First-principles data

We ran DD-PBE0 on HSE06 geometries on a complex of scandium replacing hafnium and a vacant oxygen site in HfO₂ (hafnia) [Pca2₁] (charge +2, spin 1/2, on the O site with 3 Hf at a mean 2.10 Å, about C1 symmetry, nucleus: O with 3 Hf at 2.10 to 2.14 Å, 2.59 Å from the atom with the most spin) (remark: the electron may be partly the host's own) and found that its isotropic ¹⁷O hyperfine constant A_iso is -6.34 MHz, its ¹⁷O dipolar hyperfine coupling T (A∥ = a_iso + 2T) is -6.80 MHz, its ¹⁷O CQ is 1.12 MHz and its atomic spin population (Voronoi partitioning) is 0.037 electrons.
When a complex of calcium replacing aluminum and silicon replacing aluminum in alpha-aluminum oxide (charge -1, spin 1/2, about C1 symmetry, nucleus: O with 3 Al at 1.79 to 1.93 Å, 2.29 Å from the atom with the most spin) is calculated with r2SCAN on HSE06 geometries (remark: this charge is never the stable one; in a test radical the isotropic part was over 25% off the all-electron value), the isotropic ¹⁷O hyperfine constant A_iso is -134 MHz and the ¹⁷O dipolar hyperfine coupling T (A∥ = a_iso + 2T) is -15.2 MHz.